DFT results

DFT-HSE06 run on Ba₂Ga₃Pt₄Sb (C222), neutral Sb on the Pt site (SbPt) (site 1 of 3), 30-atom cell, chemical potentials of the pure elements (remark: doubtful: it includes the strain energy of another functional's geometry) finished: formation energy = 0.93 eV
rVV10 run on MoSe₂Te₄W₂ (P6̄m2), neutral Se on the Mo site (SeMo), 36-atom cell, chemical potentials of the pure elements finished: formation energy = 3.74 eV
DFT-r2SCAN run on Ge₂IrNi (Pmc2₁), neutral Ge vacancy (VGe) (next to 2 Ge, 2 Ir and 4 Ni), 32-atom cell, chemical potentials of the pure elements finished: formation energy = 2.77 eV
DFT (LDA) run on Al₃Mo₂Zn₉ (P3̄m1), neutral Al on the Zn site (AlZn) (next to 2 Al, 2 Mo and 6 Zn), 42-atom cell, chemical potentials of the pure elements (remark: doubtful: it includes the strain energy of another functional's geometry) finished: formation energy = -0.12 eV
r²SCAN+SOC run on BiCu₃O₄ (Pm3̄n), neutral Bi vacancy (VBi), 32-atom cell, chemical potentials of the pure elements (remark: doubtful: it includes the strain energy of another functional's geometry) finished: formation energy = 1.64 eV
DFT-PBEsol run on Al₇As₄GaSb₄ (R3m), neutral Ga on the Al site (GaAl) (site 6 of 7), 48-atom cell, chemical potentials of the pure elements finished: formation energy = 0.00 eV
rMS-RPBEl run on Ge₂SbSe₃Y₆ (P1̄), neutral Ge vacancy (VGe), 36-atom cell, chemical potentials of the pure elements (remark: doubtful: it includes the strain energy of another functional's geometry) finished: formation energy = 2.59 eV
DFT-PBEsol run on TaMo3 (P4/mmm), neutral Mo vacancy (next to 4 Mo and 4 Ta), 32-atom cell, Ta-rich finished: formation energy = 3.57 eV